{"compound": "CaSi", "space_group": "Fm-3m", "method": "MACE-MPA-0 (machine-learned potential)", "total-energy difference E − E_Cmcm [meV per atom]": 736.9}